Calculated properties

[DFT-r2SCAN] initially bare amorphous InGaZnO4, then modified (O replaced by 2 F: 3.4 per nm²), recoil ejection of ZnF from the surface, kick along the outward normal to the group ZnF as a whole with ligands that it shared with its neighbours, which has 2 Zn-O, 2 Zn-F and 1 F-Ga bonds to the surface and whose Zn lies 1.20 Å below the highest atom, 1.16 nm² cell at 0 K (remark: a learned potential made the glass): mean Bader charge of the F bonded to it (before the kick) = -0.76 e, mean Bader charge of the Ga bonded to it (before the kick) = 2.03 e, mean Bader charge of the O bonded to it (before the kick) = -1.27 e